Simulation summary

With r²SCAN, we obtain for Ru segregated at the Σ5 (310)[001] symmetric tilt grain boundary in fcc Ir (on an Ir site at a distance of 2.9 Å from the grain boundary plane, 1 solute atom per 0.94 nm² of boundary) (remark: this method missed its lab check) a solute segregation energy, referenced to a substitutional site in bulk Ir (negative values favour segregation) of 0.02 eV.